With r²SCAN ΔSCF, we obtain for an O atom (neighbours In at 2.07 Å (which has 5 O), In at 2.11 Å (5 O), In at 2.15 Å (6 O); 2.51 Å from the defect) at an O vacancy holding one H (charge -1; as H on metal; the missing O was bonded to 1 In, 1 Ga and 2 Zn; nearest metals Ga at 1.7 Å, Zn at 1.9 Å, In at 2.4 Å, Zn at 2.5 Å and Ga at 3.5 Å) in amorphous InGaZnO4 (cooled at 3 K/ps) (remark: not checked against measurements; a learned potential made the glass; it may ionize in a larger cell; metals trap two of the electrons, and in HSE06 such forms are almost never as stable as charge +1; without the cell's charged background, about 0.2 eV higher per unit of positive charge) an O 1s XPS binding energy shift vs. the mean over O atoms in the defect-free film of -0.46 eV.
With ωB97M-V//r²SCAN+rVV10, we obtain for the reaction Ru(tmm)(CO)3 → Ru(tmm)(CO)2* + CO (Ru(tmm)(CO)3 = tricarbonyl(trimethylenemethane)ruthenium) on α-cristobalite SiO₂(101) surface with 4.9 Cl atoms per nm² (surface cell area 1.63 nm²) (remark: not checked against measurements) a reaction energy before product desorption, relative to the separated reactants of 0.84 eV, a ΔE, separated reactants → separated products of 1.01 eV and an E_des of the gaseous product of 0.18 eV.